DFT results

Compound, System, Method, Remark, Result
OH adlayer on Al-terminated D0_23 ZrAl3(110), 1.47 nm² cell, rev-vdW-DF2, not checked against measurements; lies above a mixture of thinner and denser layers in rev-vdW-DF2, "ΔE_f per adsorbate at 4.1 nm^-2 vs. H2O(g) and H2(g), mean -1.52 eV"
BH(ads) on Rh(100), 1.16 nm² cell, rev-vdW-DF2, -, "ΔE_f per adsorbate at 0.9 nm^-2 vs. BH3(g) and H2(g), mean -2.48 eV; ΔE_f per adsorbate at 2.6 nm^-2 vs. BH3(g) and H2(g), mean -2.44 eV; ΔE_f per adsorbate at 5.2 nm^-2 vs. BH3(g) and H2(g), mean -2.39 eV; ΔE_f per adsorbate at 7.7 nm^-2 vs. BH3(g) and H2(g), mean -2.32 eV; ΔE_f per adsorbate at 10.3 nm^-2 vs. BH3(g) and H2(g), mean -2.23 eV; ΔE_f per adsorbate at 13.8 nm^-2 vs. BH3(g) and H2(g), mean -2.13 eV"
an adlayer of CH2CHCH2 on Al-terminated NiAl(100), 1.0 nm² cell, rev-vdW-DF2, "not checked against measurements; a forced packing, past saturation", "ΔE_f per adsorbate at 7.0 nm^-2 vs. CH4(g) and H2(g), mean 2.66 eV"
NH-covered Al-terminated Ni2Al3(10-11), 1.21 nm² cell, RPBE//rev-vdW-DF2, not checked against measurements; the surface itself rearranges; lies above a mixture of thinner and denser layers in rev-vdW-DF2, "ΔE_f per adsorbate at 11.6 nm^-2 vs. NH3(g) and H2(g), mean -0.39 eV"
adlayer of atomic Cu on Al/Cu-terminated θ-CuAl2(101), 1.41 nm² cell, r2SCAN+rVV10//rev-vdW-DF2, not checked against measurements, "mean formation energy per adsorbate at 0.7 per nm², against Cu(s) -0.02 eV"
an adlayer of CH3CH(CH2)CH3 on Al/Cu-terminated η2-CuAl(001) (axes b < c < a), 1.23 nm² cell, r2SCAN+rVV10//rev-vdW-DF2, not checked against measurements, "ΔE_f per adsorbate at 0.8 nm^-2 vs. CH4(g) and H2(g), mean 2.00 eV; ΔE_f per adsorbate at 1.6 nm^-2 vs. CH4(g) and H2(g), mean 2.01 eV; ΔE_f per adsorbate at 2.4 nm^-2 vs. CH4(g) and H2(g), mean 2.04 eV; ΔE_f per adsorbate at 3.2 nm^-2 vs. CH4(g) and H2(g), mean 2.06 eV; ΔE_f per adsorbate at 4.1 nm^-2 vs. CH4(g) and H2(g), mean 2.15 eV; ΔE_f per adsorbate at 4.9 nm^-2 vs. CH4(g) and H2(g), mean 2.42 eV"